DFT results

compound; system; theory; remark; result
a-GeSe2; reaction Ge-Se + HF → Ge-F + H-Se of one molecule with one Ge-Se bond, activated complex for one scissile bond (2.44 Å, chosen for a low TS), attacked Ge center bound to 2 Se, leaving-group Se to 2 Ge at 94° to the scissile bond; r²SCAN+rVV10; "a learned potential made the glass; the attacked bond doesn't fully break"; "Bader charge on Ge at the site of attack 0.93 e; partial charge (Bader) on the leaving Se -0.41 e; partial charge (Bader) on the molecule's F -0.73 e; net Bader charge on the transferring H 0.34 e"
a-GeO2; reaction Ge-O + CH3OH → Ge-OCH3 + H-O of one molecule with one Ge-O bond, transition structure for scission of a representative 1.74 Å bond in a 126° Ge–O–Ge bridge, target Ge bound to 4 O, departing O to 2 Ge; r²SCAN+rVV10; "a learned potential made the glass; the highest of 2 saddles"; "Bader charge on Ge at the site of attack 2.51 e; partial charge (Bader) on the leaving O -1.25 e; partial charge (Bader) on the molecule's O -1.21 e; net Bader charge on the transferring H 0.65 e"
a-GeSe; reaction Ge-Ge + CH3OH → Ge-OCH3 + H-Ge of one molecule with one Ge-Ge bond, at one 2.55 Å bond picked for a low transition state, with the attacked Ge bonded to 1 Se and 3 Ge, and the leaving Ge to 3 Se and 1 Ge at angles of 110°, 110° and 127° to the bond, in the product; r²SCAN+rVV10; "a learned potential made the glass; other bonds change too"; "Bader charge on Ge at the site of attack 0.73 e; partial charge (Bader) on the leaving Ge 1.16 e; partial charge (Bader) on the molecule's O -1.17 e; net Bader charge on the transferring H -0.28 e"
a-GeS2; reaction Ge-S + H2 → Ge-H + H-S of one molecule with one Ge-S bond, host alone without the guest molecule, one representative 2.26 Å bond in a 82° Ge–S–Ge linkage, with 4 S ligands on the Ge to be attacked and 2 Ge on the leaving S; r²SCAN+rVV10; a learned potential made the glass; "Bader charge on Ge at the site of attack 1.39 e; partial charge (Bader) on the leaving S -0.71 e"